{"compound": "siloxane-reconstructed bare α-quartz SiO₂(0001) after addition of HF at 4.9 nm⁻²", "system": "recoil ejection of Si(OH)2 from the surface, kick along the outward normal to the group Si(OH)2 as a whole, which has 2 Si-O bonds to the surface and whose Si lies 1.32 Å below the highest atom, 1.44 nm² cell at 0 K, one trajectory after a recoil of 19.47 eV", "method": "r²SCAN molecular dynamics", "potential energy change at 110.17 fs [eV]": 12.46, "potential energy change at 140.72 fs [eV]": 12.13, "potential energy change at 176.39 fs [eV]": 13.42}
{"compound": "bare TiN(100)", "system": "one impact of a neutral 25 eV O atom, incident along the normal, aimed at a point 0.1 Å from the highest Ti atom, on a line that passes 0.10 Å from Ti 0.2 Å below the top and 0.10 Å from N 2.2 Å below the top, slab at 0 K, depths below the host's highest atom, negative above it", "method": "r²SCAN molecular dynamics", "remark": "the pseudopotentials make the closest collision's repulsion too high; one trajectory, not a mean", "potential energy change at 23.7 fs [eV]": 3.98, "potential energy change at 65.3 fs [eV]": 7.72, "potential energy change at 148.9 fs [eV]": 6.20}
{"compound": "H-capped Si(111) (one H per first-layer Si) functionalized with 7.8 I per nm² by displacement of H", "system": "recoil ejection of I from the surface, kick along the outward normal to the I atom, which has 1 I-Si bond to the surface and is outermost, 1.15 nm² cell at 0 K, one trajectory after a recoil of 3.238 eV", "method": "r²SCAN molecular dynamics", "potential energy change at 23.68 fs [eV]": 0.52, "potential energy change at 51.5 fs [eV]": 1.16, "potential energy change at 87.27 fs [eV]": 1.94, "potential energy change at 131 fs [eV]": 2.40, "potential energy change at 178.69 fs [eV]": 2.16}
{"compound": "a-HfO₂ (6.7 OH/nm²)", "system": "one impact of a neutral 25 eV Ar atom, incident along the normal, on a line that passes 1.81 Å from H 0.8 Å below the top and 1.95 Å from O 1.2 Å below the top, slab at 0 K, depths below the host's highest atom, negative above it", "method": "r²SCAN molecular dynamics", "remark": "the total energy wasn't well conserved; one trajectory, not a mean; a learned potential made the glass", "potential energy change at 176.4 fs [eV]": 6.66, "potential energy change at 216.9 fs [eV]": 6.96}
{"compound": "uncovered MgO(100) substrate", "system": "one impact of a neutral 25 eV H atom, incident along the normal, on a line that passes 1.09 Å from O at the top and 1.11 Å from Mg at the top, slab at 0 K, depths below the host's highest atom, negative above it", "method": "r²SCAN molecular dynamics", "remark": "one trajectory, not a mean", "potential energy change at 0.1 fs [eV]": -0.05, "potential energy change at 1 fs [eV]": -0.12, "potential energy change at 1.9 fs [eV]": -0.21, "potential energy change at 2.9 fs [eV]": 0.18, "potential energy change at 3.8 fs [eV]": 2.59, "potential energy change at 4.8 fs [eV]": 4.06}
{"compound": "β-Si3N4(0001) with 6.0 F and 6.0 NH per nm²", "system": "one impact of a neutral 25 eV Ar atom, incident along the normal, aimed at a point 0.1 Å from the highest Si atom, on a line that passes 0.93 Å from F 1.1 Å above the top and 0.10 Å from Si 0.1 Å below the top, slab at 0 K, depths below the host's highest atom, negative above it", "method": "r²SCAN molecular dynamics", "remark": "one trajectory, not a mean", "potential energy change at 1.2 fs [eV]": -0.01, "potential energy change at 7.1 fs [eV]": 0.12, "potential energy change at 13.1 fs [eV]": 1.59, "potential energy change at 19.5 fs [eV]": 6.47, "potential energy change at 21 fs [eV]": 6.78, "potential energy change at 28.2 fs [eV]": 6.18}
{"compound": "pristine W(100)", "system": "one impact of a neutral 25 eV He atom, incident along the normal, on a line that passes 0.93 Å from W at the top and 1.44 Å from W 1.5 Å below the top, slab at 0 K, depths below the host's highest atom, negative above it", "method": "r²SCAN molecular dynamics", "remark": "one trajectory, not a mean", "potential energy change at 415.6 fs [eV]": 14.21}
{"compound": "pristine Cu(111) after an uptake of 4.6 Br atoms nm⁻²", "system": "recoil ejection of CuBr from the surface, kick along the outward normal to the group CuBr as a whole with ligands that it shared with its neighbours, which has 9 Cu-Cu and 2 Br-Cu bonds to the surface and whose Cu lies 2.02 Å below the highest atom, 0.66 nm² cell at 0 K, one trajectory after a recoil of 5.127 eV", "method": "r²SCAN molecular dynamics", "potential energy change at 22.05 fs [eV]": 0.63, "potential energy change at 43.8 fs [eV]": 1.37, "potential energy change at 66.62 fs [eV]": 2.03, "potential energy change at 93.24 fs [eV]": 2.85, "potential energy change at 128.9 fs [eV]": 3.46, "potential energy change at 168.9 fs [eV]": 3.90}
{"compound": "fluorinated α-Al2O3(0001), with 15.3 bridging F per nm², then modified (O replaced by 2 F: 2.9 per nm²)", "system": "recoil ejection of AlF from the surface, kick along the outward normal to the group AlF as a whole, which has 5 Al-F bonds to the surface and whose Al lies 1.35 Å below the highest atom, 1.37 nm² cell at 0 K, one trajectory after a recoil of 6.767 eV", "method": "r²SCAN molecular dynamics", "remark": "may be off, as the trajectory didn't conserve energy well", "potential energy change at 9.86 fs [eV]": 1.09, "potential energy change at 23.16 fs [eV]": 2.77, "potential energy change at 38.45 fs [eV]": 3.18, "potential energy change at 65.38 fs [eV]": 3.46, "potential energy change at 101.28 fs [eV]": 4.14, "potential energy change at 128.28 fs [eV]": 4.28}
{"compound": "Mo(110), with half a layer of O in threefold hollows (2×1)", "system": "one impact of a neutral 25 eV Ar atom, incident along the normal, aimed at a point 0.1 Å from the middle of the widest gap between the top atoms, on a line that passes 1.57 Å from Mo 0.1 Å below the top and 1.60 Å from Mo 0.1 Å below the top, slab at 0 K, depths below the host's highest atom, negative above it", "method": "r²SCAN molecular dynamics", "remark": "one trajectory, not a mean", "potential energy change at 233 fs [eV]": 7.98, "potential energy change at 359 fs [eV]": 9.80}
{"compound": "clean Ge(100)-p(2×2) buckled-dimer surface after addition of 15.6 F atoms per nm²", "system": "recoil ejection of GeF3 from the surface, kick along the outward normal to the group GeF3 as a whole, which has 1 Ge-Ge bond to the surface and whose Ge lies 1.12 Å below the highest atom, 1.28 nm² cell at 0 K, one trajectory after a recoil of 3.807 eV", "method": "r²SCAN molecular dynamics", "potential energy change at 24.39 fs [eV]": 0.74, "potential energy change at 50.54 fs [eV]": 1.52, "potential energy change at 79.96 fs [eV]": 2.16, "potential energy change at 125.73 fs [eV]": 2.82, "potential energy change at 184.57 fs [eV]": 3.17}
{"compound": "pristine Ru(0001)", "system": "one impact of a neutral 75 eV Ar atom, incident along the normal, on a line that passes 0.77 Å from Ru at the top and 1.30 Å from Ru 2.0 Å below the top, slab at 0 K, depths below the host's highest atom, negative above it", "method": "r²SCAN molecular dynamics", "remark": "one trajectory, not a mean", "potential energy change at 0.7 fs [eV]": -0.03, "potential energy change at 4.1 fs [eV]": -0.02, "potential energy change at 7.5 fs [eV]": 0.16, "potential energy change at 10.9 fs [eV]": 1.34, "potential energy change at 14.5 fs [eV]": 11.10, "potential energy change at 17.7 fs [eV]": 37.42}
{"compound": "free-standing single-layer hexagonal BN", "system": "one impact of a neutral 25 eV F atom, incident along the normal, aimed at a point 0.1 Å from the highest B atom, on a line that passes 0.10 Å from B at the top and 1.38 Å from N at the top, slab at 0 K, depths below the host's highest atom, negative above it", "method": "r²SCAN molecular dynamics", "remark": "one trajectory, not a mean", "potential energy change at 0.6 fs [eV]": -0.42, "potential energy change at 4.5 fs [eV]": -0.54, "potential energy change at 8.4 fs [eV]": -0.49, "potential energy change at 12.3 fs [eV]": 3.79, "potential energy change at 14.7 fs [eV]": 14.06, "potential energy change at 28.1 fs [eV]": 11.33}
{"compound": "bare wz-ZnO(101̄0)", "system": "recoil ejection of O from the surface, kick 25° from the outward normal at a random open azimuth to the O atom, which has 3 O-Zn bonds to the surface and is outermost, 1.34 nm² cell at 0 K, one trajectory after a recoil of 7.89 eV", "method": "r²SCAN molecular dynamics", "potential energy change at 6.59 fs [eV]": 1.06, "potential energy change at 12.87 fs [eV]": 2.78, "potential energy change at 20.38 fs [eV]": 4.34, "potential energy change at 32.36 fs [eV]": 5.15, "potential energy change at 46.27 fs [eV]": 5.62, "potential energy change at 64.04 fs [eV]": 5.97}
{"compound": "pristine (100)-oriented Si₀.₅Ge₀.₅ surface with p(2×2)-ordered asymmetric dimers", "system": "one impact of a neutral 35 eV Ar atom, incident along the normal, aimed at a point 0.1 Å from the middle of the widest gap between the top atoms, on a line that passes 0.51 Å from Ge 2.9 Å below the top and 1.52 Å from Ge 4.3 Å below the top, slab at 0 K, depths below the host's highest atom, negative above it", "method": "r²SCAN molecular dynamics", "remark": "one trajectory, not a mean", "potential energy change at 1 fs [eV]": -0.03, "potential energy change at 6 fs [eV]": 0.02, "potential energy change at 11 fs [eV]": 0.31, "potential energy change at 16 fs [eV]": 1.40, "potential energy change at 21.2 fs [eV]": 4.58, "potential energy change at 26.8 fs [eV]": 11.34}
{"compound": "monolayer of MoS₂ with S replaced by Cl at 2.9 per nm²", "system": "recoil ejection of MoCl2 from the surface, kick along the outward normal to the group MoCl2 as a whole with ligands that it shared with its neighbours, which has 4 Mo-S and 4 Cl-Mo bonds to the surface and whose Mo lies 1.90 Å below the highest atom, 1.40 nm² cell at 0 K, one trajectory after a recoil of 13.12 eV", "method": "r²SCAN molecular dynamics", "potential energy change at 159.54 fs [eV]": 8.52, "potential energy change at 199.58 fs [eV]": 8.09, "potential energy change at 242.05 fs [eV]": 9.03, "potential energy change at 297.26 fs [eV]": 9.27}